clean (100) surface of TiN, ZrCl4 adsorbed on a full inhibitor layer of butanethiol (bound by BuSH → C4H9S* + ½ H2; 5.6 per nm²), less one molecule per cell,, supercell area of 1.78 nm²
functional: r2SCAN+rVV10
remark: its electronic state is in doubt; the reference layer relaxed to a lower form
shortest distance from the molecule's Cl to an inhibitor's H: 2.84 Å
height of the precursor Zr atom above the topmost heavy atom of the undisturbed layer: 2.4 Å
q_Bader of the adsorbed molecule: 0.00 e

amorphous In-Ga-Zn oxide (In:Ga:Zn = 10:1:1), O atom (bonded to 3 In and 1 Ga at 1.88 to 2.23 Å), defect-free, quenched sample 4
functional: LAK on r2SCAN geometries
remark: such values missed their lab check; a learned potential made the glass
¹⁷O C_Q: -2.83 MHz

Ca₂MgPd₂ (#71)
functional: r2SCAN meta-GGA
remark: not checked against measurements
area fraction of open FS sheets: 96 %
closed hole pocket share of the Fermi surface area: 4 %

H-terminated Si(100)-(2×1) (one H per dimer atom), Mo atom (in Cl2HMoO; bonded to O, H and 2 Cl, and to Si of the surface) of reacted MoO2Cl2 (split into Cl2HMoO (with H from the slab, on Si) and O (on Si)), coverage = 0.85/nm2
functional: r2SCAN+rVV10
remark: other products may be lower
bond distance R(Mo–O): 1.66 Å
bond distance R(Mo–H): 1.70 Å
bond distance R(Mo–Cl): 2.27 Å
d(Mo–Si_surf): 2.54 Å
z − z(top heavy atom of the adsorbate-free surface): 2.2 Å

monoclinic P21/c HfO₂ with 3.12% cation-site Mg doping and 1.56% of O sites vacant for charge compensation, lattice-matched to the polar phase's (001) plane under +3% biaxial strain, own minimum-energy orientation, cation disorder from a single Hf₃₁MgO₆₃ SQS
functional: r2SCAN meta-GGA
remark: not checked against measurements
shortest edge length of the pseudo-cubic unit cell: 5.091 Å
intermediate-length cell edge in the pseudocubic setting: 5.178 Å
longest pseudocubic lattice constant: 5.396 Å

monoclinic (P21/c) Hf₀.₅Zr₀.₅O₂ where La and Al occupy 3.12% and 3.12% of the cation sites and compensating vacancies occupy 1.56% of the O sites, stress-free, Hf₁₅Zr₁₅LaAlO₆₃ SQS supercell, one configuration
functional: r2SCAN+rVV10
average clamped static dielectric constant: 19.1
smallest principal value of εr^S (static): 16.1
intermediate principal clamped static permittivity ε^S: 20.2
maximum principal static dielectric constant, strain-clamped: 21.0

amorphous Ga-Zn-O with Ga:Zn = 1:2, O atom (neighbours Zn at 1.94 Å (which has 4 O), Zn at 2.03 Å (4 O), Ga at 2.08 Å (5 O), Zn at 2.17 Å (4 O); 3.08 Å from the defect) at an O vacancy holding one H (charge +1; as H on metal; the missing O was bonded to 2 Ga and 2 Zn; nearest metals Ga at 1.7 Å, Zn at 2.5 Å, Zn at 2.7 Å, Zn at 3.4 Å and Ga at 3.6 Å)
functional: r2SCAN meta-GGA
remark: not checked against measurements; a learned potential made the glass; includes a lasting rearrangement of the glass; without the cell's charged background, about 0.2 eV higher per unit of positive charge; with the core hole its sign may differ
initial-state O 1s core-level shift (CLS) from the mean O binding energy in the defect-free film: 0.30 eV
initial-state O 1s core-level binding energy shift relative to the same atom in the defect-free structure: 0.48 eV

surface reaction CH₃CH(CH₃)CH(CH₃)CH₃_ads → CH₃CH(CH₃)C(CH₃)CH₃_ads + H_ads on single-crystal Ru(0001)
functional: rev-vdW-DF2
remark: this method missed its lab check
energy barrier for the surface reaction from the adsorbed initial state: 0.85 eV
TS energy vs. gas-phase reactant: 0.15 eV

conversion of surface-bound cyclo[CCHCHCH(O)CHCH] to cyclo[CCCHCH(O)CHCH] by O adatoms, with OH* as co-product, on Mo(110)
functional: harmonic transition-state theory on rev-vdW-DF2
remark: this method missed its lab check on barriers
lg(kf/s⁻¹) at 200 °C, site-normalised, unit coverages: -1.0
lg(kf/s⁻¹) at 300 °C, site-normalised, unit coverages: 1.4
lg(kf/s⁻¹) at 400 °C, site-normalised, unit coverages: 3.2
log10 of the reverse rate constant in s⁻¹ at 300 °C, per site at unit coverages: 6.2

WF₂/W(110) adsorption system
functional: rev-vdW-DF2
net atoms-in-molecules (AIM) charge of the adsorbate: -0.68 e
change in work function due to adsorption of one adsorbate per 1.14 nm²: -0.22 eV
highest unscaled harmonic adsorbate frequency ω_max: 525 1/cm

Al(iPr-amd)I adsorbed on Al/Ni-terminated NiAl(110), iPr-amd: N,N'-diisopropylacetamidinate
functional: optB88-vdW//rev-vdW-DF2
remark: the same calculation in rev-vdW-DF2 missed its lab check; a bond is so stretched that an adsorbate may be little more than its pieces; some starts fell apart, so it may be short-lived
formation energy (reference states: Al(s), CH₄(g), NH₃(g), HI(g), H₂(g)): 2.45 eV

MoSi₂ (#139), nitrogen displaced off-center from the silicon lattice site
functional: r2SCAN meta-GGA
remark: not checked against measurements
formation energy relative to the most stable N site in the extreme Mo-rich limit, where a native defect has zero formation energy: 0.00 eV
formation energy relative to the most stable N site in the extreme Si-rich limit, where a native defect has zero formation energy: 4.10 eV
relative formation energy of N (most stable site = 0) at chemical potentials midway between the two limits: 0.00 eV

Al adatom on Al/Ni-terminated D513 Ni2Al3(01-11), ideal bulk truncation, energetically most favorable termination
functional: RPBE + transition-state theory with r2SCAN vibrations
remark: the same calculation in r2SCAN missed its lab check on pure metals' adatoms; this ideal face wouldn't be stable in equilibrium
log10 of the defect diffusion coefficient along [100] in cm²/s at 300 °C: -6.1
log10 surface mass diffusivity δD [cm³/s], stoichiometric crystal, [100] direction, 100 °C: -19.5
log10 surface mass diffusivity δD [cm³/s], stoichiometric crystal, [100] direction, 300 °C: -16.3
log10 surface mass diffusivity δD [cm³/s], stoichiometric crystal, [100] direction, 400 °C: -15.5

the reaction Ta(CH3)2(NH2)Cl2* → Ta(CH3)(NH2)Cl2* + CH3* on N-terminated ε-TaN(10-11)
functional: harmonic transition-state theory on RPBE//rev-vdW-DF2
lg(k_fwd/s⁻¹) at 200 °C: 9.1
lg(k_fwd/s⁻¹) at 300 °C: 9.8
lg(k_fwd/s⁻¹) at 400 °C: 10.4
log10 of the reverse rate constant in s⁻¹ at 300 °C, per site at unit coverages: 0.8

gaseous NF3, name: nitrogen trifluoride
functional: binary-encounter-Bethe (BEB) theory on Hartree-Fock orbitals with an ωB97M-V threshold
remark: not checked against measurements
total electron impact ionisation cross-section at 15 eV: 0.0528 Å²
total electron impact ionisation cross-section at 20 eV: 0.292 Å²
total electron impact ionisation cross-section at 30 eV: 1.46 Å²
total electron impact ionisation cross-section at 50 eV: 3.09 Å²
total electron impact ionisation cross-section at 70 eV: 3.89 Å²
total electron impact ionisation cross-section at 100 eV: 4.35 Å²

SiH₃ adlayer on Si-terminated CoSi₂(111), A = 1.12 nm²
functional: optB88-vdW//rev-vdW-DF2
remark: not checked against measurements
mean reaction energy per adsorbate for forming the adlayer from SiH₄(g) and H₂(g), at 6.3 nm⁻²: -0.55 eV
mean reaction energy per adsorbate for forming the adlayer from SiH₄(g) and H₂(g), at 7.2 nm⁻²: -0.44 eV
mean reaction energy per adsorbate for forming the adlayer from SiH₄(g) and H₂(g), at 8.1 nm⁻²: -0.32 eV